DFT results

An In atom (neighbours O at 2.03, 2.13, 2.16, 2.22 and 2.29 Å; nearest metal Zn at 3.07 Å; 2.91 Å from the defect) at interstitial H (charge +1; as a hydroxyl; nearest metals Zn at 2.4 Å, Zn at 2.4 Å, In at 2.6 Å, Zn at 2.7 Å and In at 2.9 Å) in InGaZnO4 (amorphous, quench rate = 3 K/ps) was studied in r2SCAN (remark: such values missed their lab check, which had only other elements; a learned potential made the glass), where its C_Q (e²qQ/h) of ¹¹⁵In equals -263 MHz and its quadrupole asymmetry parameter η equals 0.62.